Fe$_2$Mn$_9$Li$_4$GeO$_{16}$ (P$\bar{4}$m2) was studied in r2SCAN+U, where its stabilisation energy of the lowest-energy order found (collinear or non-collinear) with respect to the candidate's own magnetic order equals 17.7 meV per magnetic atom, its energy lowering due to spin noncollinearity with the structure frozen equals 15.5 meV per magnetic atom, its spin-spin angle θ$_{ij}$ of the nearest noncollinear pair equals 122 deg, its energy lowering from the most stable collinear to a non-collinear spin structure equals 17.7 meV per magnetic atom, its energy gain of noncoplanar order over the lowest coplanar or collinear state equals 0.0 meV per magnetic atom and its stabilization energy of the lowest collinear or noncollinear state relative to the ferromagnet equals 196 meV per magnetic atom. Within r2SCAN, Fe$_2$Bi$_2$O$_7$ (Ima2) is found to have a stabilisation energy of the lowest-energy order found (collinear or non-collinear) with respect to the candidate's own magnetic order of 0.0 meV per magnetic atom, an energy lowering due to spin noncollinearity with the structure frozen of 0.0 meV per magnetic atom, an energy lowering from the most stable collinear to a non-collinear spin structure of 0.0 meV per magnetic atom, an energy gain of noncoplanar order over the lowest coplanar or collinear state of 0.0 meV per magnetic atom, a stabilization energy of the lowest collinear or noncollinear state relative to the ferromagnet of 73 meV per magnetic atom and a net magnetization after relaxing the spin orientations of 0.00 T. Within r2SCAN+U, triclinic MnAgF6 (#2) is found to have a stabilisation energy of the lowest-energy order found (collinear or non-collinear) with respect to the candidate's own magnetic order of 0.0 meV per magnetic atom, an energy lowering due to spin noncollinearity with the structure frozen of 0.0 meV per magnetic atom, an energy lowering from the most stable collinear to a non-collinear spin structure of 0.0 meV per magnetic atom, an energy gain of noncoplanar order over the lowest coplanar or collinear state of 0.0 meV per magnetic atom, a stabilization energy of the lowest collinear or noncollinear state relative to the ferromagnet of 18 meV per magnetic atom and a net magnetization after relaxing the spin orientations of 0.23 T. CaFe$_2$O$_4$ (calcium ferrite) (R$\bar{3}$m) was studied in r2SCAN, where its stabilisation energy of the lowest-energy order found (collinear or non-collinear) with respect to the candidate's own magnetic order equals 9.3 meV per magnetic atom, its energy lowering due to spin noncollinearity with the structure frozen equals 15.6 meV per magnetic atom, its spin-spin angle θ$_{ij}$ of the nearest noncollinear pair equals 121 deg, its energy lowering from the most stable collinear to a non-collinear spin structure equals 9.3 meV per magnetic atom, its energy gain of noncoplanar order over the lowest coplanar or collinear state equals 0.0 meV per magnetic atom and its stabilization energy of the lowest collinear or noncollinear state relative to the ferromagnet equals 193 meV per magnetic atom. Tc$_3$SnCu$_3$CaO$_{12}$ (P2$_1$/m) was studied in r2SCAN+U, where its stabilisation energy of the lowest-energy order found (collinear or non-collinear) with respect to the candidate's own magnetic order equals 10.8 meV per magnetic atom, its energy lowering due to spin noncollinearity with the structure frozen equals 11.2 meV per magnetic atom, its spin-spin angle θ$_{ij}$ of the nearest noncollinear pair equals 104 deg, its energy lowering from the most stable collinear to a non-collinear spin structure equals 10.8 meV per magnetic atom, its energy gain of noncoplanar order over the lowest coplanar or collinear state equals 0.0 meV per magnetic atom and its stabilization energy of the lowest collinear or noncollinear state relative to the ferromagnet equals 170 meV per magnetic atom. SrMn3O4 (Cc) was studied in r2SCAN+U, where its stabilisation energy of the lowest-energy order found (collinear or non-collinear) with respect to the candidate's own magnetic order equals 2.6 meV per magnetic atom, its energy lowering due to spin noncollinearity with the structure frozen equals 0.9 meV per magnetic atom and its energy lowering from the most stable collinear to a non-collinear spin structure equals 2.6 meV per magnetic atom. Within r2SCAN+U+rVV10, Fe$_3$Sb$_2$O$_4$Br$_4$ (Cmce) is found to have a stabilisation energy of the lowest-energy order found (collinear or non-collinear) with respect to the candidate's own magnetic order of 0.0 meV per magnetic atom, an energy lowering due to spin noncollinearity with the structure frozen of 0.0 meV per magnetic atom, an energy lowering from the most stable collinear to a non-collinear spin structure of 0.0 meV per magnetic atom, an energy gain of noncoplanar order over the lowest coplanar or collinear state of 0.0 meV per magnetic atom, a stabilization energy of the lowest collinear or noncollinear state relative to the ferromagnet of 5 meV per magnetic atom and a net magnetization after relaxing the spin orientations of 0.00 T. Within r2SCAN+U, Os$_3$FeY$_3$NaO$_{14}$ (R$\bar{3}$m) is found to have a stabilisation energy of the lowest-energy order found (collinear or non-collinear) with respect to the candidate's own magnetic order of 0.0 meV per magnetic atom, an energy lowering due to spin noncollinearity with the structure frozen of 1.3 meV per magnetic atom, an energy lowering from the most stable collinear to a non-collinear spin structure of 0.0 meV per magnetic atom, an energy gain of noncoplanar order over the lowest coplanar or collinear state of 0.0 meV per magnetic atom, a stabilization energy of the lowest collinear or noncollinear state relative to the ferromagnet of 191 meV per magnetic atom and a net magnetization after relaxing the spin orientations of 0.00 T. Fe$_6$La$_4$O$_{15}$ (Cm) was studied in r2SCAN, where its stabilisation energy of the lowest-energy order found (collinear or non-collinear) with respect to the candidate's own magnetic order equals 8.5 meV per magnetic atom, its energy lowering due to spin noncollinearity with the structure frozen equals 5.6 meV per magnetic atom, its spin-spin angle θ$_{ij}$ of the nearest noncollinear pair equals 119 deg, its energy lowering from the most stable collinear to a non-collinear spin structure equals 8.5 meV per magnetic atom, its energy gain of noncoplanar order over the lowest coplanar or collinear state equals 0.0 meV per magnetic atom and its stabilization energy of the lowest collinear or noncollinear state relative to the ferromagnet equals 216 meV per magnetic atom. Within r2SCAN+U, W$_2$Fe$_2$O$_9$ (Cmc2$_1$) is found to have a stabilisation energy of the lowest-energy order found (collinear or non-collinear) with respect to the candidate's own magnetic order of 15.0 meV per magnetic atom, an energy lowering due to spin noncollinearity with the structure frozen of 17.2 meV per magnetic atom, a spin-spin angle θ$_{ij}$ of the nearest noncollinear pair of 120 deg, an energy lowering from the most stable collinear to a non-collinear spin structure of 14.1 meV per magnetic atom, an energy gain of noncoplanar order over the lowest coplanar or collinear state of 0.0 meV per magnetic atom and a stabilization energy of the lowest collinear or noncollinear state relative to the ferromagnet of 187 meV per magnetic atom. Ca3Fe2(SeO3)6 (R-3c) was studied in r2SCAN+U, where its stabilisation energy of the lowest-energy order found (collinear or non-collinear) with respect to the candidate's own magnetic order equals 0.0 meV per magnetic atom, its energy lowering due to spin noncollinearity with the structure frozen equals 0.0 meV per magnetic atom, its energy lowering from the most stable collinear to a non-collinear spin structure equals 0.0 meV per magnetic atom, its energy gain of noncoplanar order over the lowest coplanar or collinear state equals 0.0 meV per magnetic atom, its stabilization energy of the lowest collinear or noncollinear state relative to the ferromagnet equals 3 meV per magnetic atom and its net magnetization after relaxing the spin orientations equals 0.00 T. Sr3Ti2ReO9 (P-3m1) was studied in r2SCAN+U, where its stabilisation energy of the lowest-energy order found (collinear or non-collinear) with respect to the candidate's own magnetic order equals 17.5 meV per magnetic atom, its energy lowering due to spin noncollinearity with the structure frozen equals 11.3 meV per magnetic atom, its spin-spin angle θ$_{ij}$ of the nearest noncollinear pair equals 120 deg, its energy lowering from the most stable collinear to a non-collinear spin structure equals 11.1 meV per magnetic atom, its energy gain of noncoplanar order over the lowest coplanar or collinear state equals 0.0 meV per magnetic atom and its stabilization energy of the lowest collinear or noncollinear state relative to the ferromagnet equals 158 meV per magnetic atom. Within r2SCAN+U, Mn$_2$CoZnO$_4$ (I$\bar{4}$2m) is found to have a stabilisation energy of the lowest-energy order found (collinear or non-collinear) with respect to the candidate's own magnetic order of 6.1 meV per magnetic atom, an energy lowering due to spin noncollinearity with the structure frozen of 6.3 meV per magnetic atom, a spin-spin angle θ$_{ij}$ of the nearest noncollinear pair of 144 deg, an energy lowering from the most stable collinear to a non-collinear spin structure of 6.1 meV per magnetic atom, an energy gain of noncoplanar order over the lowest coplanar or collinear state of 0.0 meV per magnetic atom and a stabilization energy of the lowest collinear or noncollinear state relative to the ferromagnet of 130 meV per magnetic atom. Within r2SCAN+U+rVV10, Tc$_3$ScCu$_3$PrO$_{12}$ (P2/c) is found to have a stabilisation energy of the lowest-energy order found (collinear or non-collinear) with respect to the candidate's own magnetic order of 0.7 meV per magnetic atom, an energy lowering due to spin noncollinearity with the structure frozen of 0.5 meV per magnetic atom, a spin-spin angle θ$_{ij}$ of the nearest noncollinear pair of 170 deg, an energy lowering from the most stable collinear to a non-collinear spin structure of 0.7 meV per magnetic atom and an energy gain of noncoplanar order over the lowest coplanar or collinear state of 0.0 meV per magnetic atom. Within r2SCAN+U+rVV10, Tc$_4$MnCu$_2$NaO$_{12}$ (Immm) is found to have a stabilisation energy of the lowest-energy order found (collinear or non-collinear) with respect to the candidate's own magnetic order of 3.4 meV per magnetic atom, an energy lowering due to spin noncollinearity with the structure frozen of 6.4 meV per magnetic atom, a spin-spin angle θ$_{ij}$ of the nearest noncollinear pair of 103 deg, an energy lowering from the most stable collinear to a non-collinear spin structure of 3.4 meV per magnetic atom, an energy gain of noncoplanar order over the lowest coplanar or collinear state of 0.0 meV per magnetic atom and a stabilization energy of the lowest collinear or noncollinear state relative to the ferromagnet of 211 meV per magnetic atom. Within r2SCAN, LaTiRuO6 (P312) is found to have a stabilisation energy of the lowest-energy order found (collinear or non-collinear) with respect to the candidate's own magnetic order of 1.3 meV per magnetic atom, an energy lowering due to spin noncollinearity with the structure frozen of 0.0 meV per magnetic atom, an energy lowering from the most stable collinear to a non-collinear spin structure of 0.0 meV per magnetic atom, an energy gain of noncoplanar order over the lowest coplanar or collinear state of 0.0 meV per magnetic atom, a stabilization energy of the lowest collinear or noncollinear state relative to the ferromagnet of 9 meV per magnetic atom and a net magnetization after relaxing the spin orientations of 0.00 T. Within r2SCAN+U, Fe$_2$O$_3$ (ferric oxide) (P$\bar{6}$m2) is found to have a stabilisation energy of the lowest-energy order found (collinear or non-collinear) with respect to the candidate's own magnetic order of 18.0 meV per magnetic atom, an energy lowering due to spin noncollinearity with the structure frozen of 21.2 meV per magnetic atom, a spin-spin angle θ$_{ij}$ of the nearest noncollinear pair of 120 deg, an energy lowering from the most stable collinear to a non-collinear spin structure of 18.0 meV per magnetic atom, an energy gain of noncoplanar order over the lowest coplanar or collinear state of 0.0 meV per magnetic atom and a stabilization energy of the lowest collinear or noncollinear state relative to the ferromagnet of 372 meV per magnetic atom. Within r2SCAN+U, CaMn3Tc4O12 (Im-3) is found to have a stabilisation energy of the lowest-energy order found (collinear or non-collinear) with respect to the candidate's own magnetic order of 8.7 meV per magnetic atom, an energy lowering due to spin noncollinearity with the structure frozen of 10.0 meV per magnetic atom, a spin-spin angle θ$_{ij}$ of the nearest noncollinear pair of 114 deg, an energy lowering from the most stable collinear to a non-collinear spin structure of 8.7 meV per magnetic atom, an energy gain of noncoplanar order over the lowest coplanar or collinear state of 0.0 meV per magnetic atom and a stabilization energy of the lowest collinear or noncollinear state relative to the ferromagnet of 177 meV per magnetic atom. Within r2SCAN+U, W$_2$Th$_2$O$_7$ (Fd$\bar{3}$m) is found to have a stabilisation energy of the lowest-energy order found (collinear or non-collinear) with respect to the candidate's own magnetic order of 0.0 meV per magnetic atom, an energy lowering due to spin noncollinearity with the structure frozen of 0.0 meV per magnetic atom, an energy lowering from the most stable collinear to a non-collinear spin structure of 0.0 meV per magnetic atom, an energy gain of noncoplanar order over the lowest coplanar or collinear state of 0.0 meV per magnetic atom, a stabilization energy of the lowest collinear or noncollinear state relative to the ferromagnet of 43 meV per magnetic atom and a net magnetization after relaxing the spin orientations of 0.00 T. Within r2SCAN, Ru$_2$SnFe$_2$Mg$_2$O$_{12}$ (C2/m) is found to have a stabilisation energy of the lowest-energy order found (collinear or non-collinear) with respect to the candidate's own magnetic order of 0.0 meV per magnetic atom, an energy lowering due to spin noncollinearity with the structure frozen of 0.0 meV per magnetic atom, an energy lowering from the most stable collinear to a non-collinear spin structure of 0.0 meV per magnetic atom, an energy gain of noncoplanar order over the lowest coplanar or collinear state of 0.0 meV per magnetic atom, a stabilization energy of the lowest collinear or noncollinear state relative to the ferromagnet of 149 meV per magnetic atom and a net magnetization after relaxing the spin orientations of 0.00 T. Rh$_4$FeCu$_3$O$_9$ (P$\bar{6}$m2) was studied in r2SCAN+U, where its stabilisation energy of the lowest-energy order found (collinear or non-collinear) with respect to the candidate's own magnetic order equals 25.0 meV per magnetic atom, its energy lowering due to spin noncollinearity with the structure frozen equals 25.1 meV per magnetic atom, its spin-spin angle θ$_{ij}$ of the nearest noncollinear pair equals 120 deg, its energy lowering from the most stable collinear to a non-collinear spin structure equals 21.5 meV per magnetic atom, its energy gain of noncoplanar order over the lowest coplanar or collinear state equals 0.0 meV per magnetic atom and its net magnetization after relaxing the spin orientations equals 0.00 T. Within r2SCAN+U, TiV3O8 (P1) is found to have a stabilisation energy of the lowest-energy order found (collinear or non-collinear) with respect to the candidate's own magnetic order of 0.0 meV per magnetic atom, an energy lowering due to spin noncollinearity with the structure frozen of 0.0 meV per magnetic atom, an energy lowering from the most stable collinear to a non-collinear spin structure of 0.0 meV per magnetic atom, an energy gain of noncoplanar order over the lowest coplanar or collinear state of 0.0 meV per magnetic atom, a stabilization energy of the lowest collinear or noncollinear state relative to the ferromagnet of 0.0 meV per magnetic atom and a net magnetization after relaxing the spin orientations of 0.25 T. Within r2SCAN+rVV10, Bi$_5$SrO$_9$ (P1) is found to have a stabilisation energy of the lowest-energy order found (collinear or non-collinear) with respect to the candidate's own magnetic order of 0.0 meV per magnetic atom, an energy lowering due to spin noncollinearity with the structure frozen of 0.0 meV per magnetic atom, an energy lowering from the most stable collinear to a non-collinear spin structure of 0.0 meV per magnetic atom, an energy gain of noncoplanar order over the lowest coplanar or collinear state of 0.0 meV per magnetic atom, a stabilization energy of the lowest collinear or noncollinear state relative to the ferromagnet of 1 meV per magnetic atom and a net magnetization after relaxing the spin orientations of 0.00 T. Tc$_3$AlCu$_3$LaO$_{12}$ (P2$_1$/m) was studied in r2SCAN+U, where its stabilisation energy of the lowest-energy order found (collinear or non-collinear) with respect to the candidate's own magnetic order equals 11.3 meV per magnetic atom, its energy lowering due to spin noncollinearity with the structure frozen equals 11.7 meV per magnetic atom, its spin-spin angle θ$_{ij}$ of the nearest noncollinear pair equals 134 deg, its energy lowering from the most stable collinear to a non-collinear spin structure equals 11.3 meV per magnetic atom, its energy gain of noncoplanar order over the lowest coplanar or collinear state equals 0.0 meV per magnetic atom and its stabilization energy of the lowest collinear or noncollinear state relative to the ferromagnet equals 177 meV per magnetic atom. Within r2SCAN, YIrO4 (P21/c) is found to have a stabilisation energy of the lowest-energy order found (collinear or non-collinear) with respect to the candidate's own magnetic order of 0.0 meV per magnetic atom, an energy lowering due to spin noncollinearity with the structure frozen of 0.0 meV per magnetic atom, an energy lowering from the most stable collinear to a non-collinear spin structure of 0.0 meV per magnetic atom, an energy gain of noncoplanar order over the lowest coplanar or collinear state of 0.0 meV per magnetic atom, a stabilization energy of the lowest collinear or noncollinear state relative to the ferromagnet of 41 meV per magnetic atom and a net magnetization after relaxing the spin orientations of 0.00 T. CuCaO$_2$ (C2) was studied in r2SCAN+U, where its stabilisation energy of the lowest-energy order found (collinear or non-collinear) with respect to the candidate's own magnetic order equals 0.0 meV per magnetic atom, its energy lowering due to spin noncollinearity with the structure frozen equals 0.0 meV per magnetic atom, its energy lowering from the most stable collinear to a non-collinear spin structure equals 0.0 meV per magnetic atom, its energy gain of noncoplanar order over the lowest coplanar or collinear state equals 0.0 meV per magnetic atom, its net magnetization after relaxing the spin orientations equals 0.00 T and its net moment per magnetic atom from an unconstrained noncollinear calculation equals 0.00 Bohr magnetons. Within r2SCAN, HfMnN$_2$ (Pna2$_1$) is found to have a stabilisation energy of the lowest-energy order found (collinear or non-collinear) with respect to the candidate's own magnetic order of 3.4 meV per magnetic atom, an energy lowering due to spin noncollinearity with the structure frozen of 2.8 meV per magnetic atom, a spin-spin angle θ$_{ij}$ of the nearest noncollinear pair of 135 deg, an energy lowering from the most stable collinear to a non-collinear spin structure of 3.4 meV per magnetic atom, an energy gain of noncoplanar order over the lowest coplanar or collinear state of 0.0 meV per magnetic atom and a stabilization energy of the lowest collinear or noncollinear state relative to the ferromagnet of 184 meV per magnetic atom. Fe4Sc2O9 (R-3c) was studied in r2SCAN+U, where its stabilisation energy of the lowest-energy order found (collinear or non-collinear) with respect to the candidate's own magnetic order equals 3.3 meV per magnetic atom, its energy lowering due to spin noncollinearity with the structure frozen equals 5.8 meV per magnetic atom, its spin-spin angle θ$_{ij}$ of the nearest noncollinear pair equals 119 deg, its energy lowering from the most stable collinear to a non-collinear spin structure equals 3.3 meV per magnetic atom, its energy gain of noncoplanar order over the lowest coplanar or collinear state equals 0.5 meV per magnetic atom and its stabilization energy of the lowest collinear or noncollinear state relative to the ferromagnet equals 212 meV per magnetic atom. pyrochlore Tc$_2$Bi$_2$O$_7$ was studied in r2SCAN+rVV10, where its stabilisation energy of the lowest-energy order found (collinear or non-collinear) with respect to the candidate's own magnetic order equals 0.0 meV per magnetic atom, its energy lowering due to spin noncollinearity with the structure frozen equals 0.0 meV per magnetic atom, its energy lowering from the most stable collinear to a non-collinear spin structure equals 0.0 meV per magnetic atom, its energy gain of noncoplanar order over the lowest coplanar or collinear state equals 0.0 meV per magnetic atom, its stabilization energy of the lowest collinear or noncollinear state relative to the ferromagnet equals 142 meV per magnetic atom and its net magnetization after relaxing the spin orientations equals 0.00 T. Cu$_3$La$_2$O$_6$ (Cmm2) was studied in r2SCAN+U+rVV10, where its stabilisation energy of the lowest-energy order found (collinear or non-collinear) with respect to the candidate's own magnetic order equals 0.0 meV per magnetic atom, its energy lowering due to spin noncollinearity with the structure frozen equals 0.0 meV per magnetic atom, its energy lowering from the most stable collinear to a non-collinear spin structure equals 0.0 meV per magnetic atom, its energy gain of noncoplanar order over the lowest coplanar or collinear state equals 0.0 meV per magnetic atom, its stabilization energy of the lowest collinear or noncollinear state relative to the ferromagnet equals 4 meV per magnetic atom and its net magnetization after relaxing the spin orientations equals 0.00 T. Within r2SCAN+U, Rh$_6$FeCu$_5$O$_{13}$ (P$\bar{6}$m2) is found to have a stabilisation energy of the lowest-energy order found (collinear or non-collinear) with respect to the candidate's own magnetic order of 21.8 meV per magnetic atom, an energy lowering due to spin noncollinearity with the structure frozen of 26.2 meV per magnetic atom, a spin-spin angle θ$_{ij}$ of the nearest noncollinear pair of 120 deg, an energy lowering from the most stable collinear to a non-collinear spin structure of 21.8 meV per magnetic atom, an energy gain of noncoplanar order over the lowest coplanar or collinear state of 0.0 meV per magnetic atom and a net magnetization after relaxing the spin orientations of 0.00 T. Tc$_3$Mo$_4$TaNa$_7$O$_{24}$ (P1) was studied in r2SCAN+U, where its stabilisation energy of the lowest-energy order found (collinear or non-collinear) with respect to the candidate's own magnetic order equals 15.8 meV per magnetic atom, its energy lowering due to spin noncollinearity with the structure frozen equals 22.0 meV per magnetic atom, its spin-spin angle θ$_{ij}$ of the nearest noncollinear pair equals 120 deg, its energy lowering from the most stable collinear to a non-collinear spin structure equals 15.8 meV per magnetic atom, its energy gain of noncoplanar order over the lowest coplanar or collinear state equals 0.0 meV per magnetic atom and its stabilization energy of the lowest collinear or noncollinear state relative to the ferromagnet equals 164 meV per magnetic atom.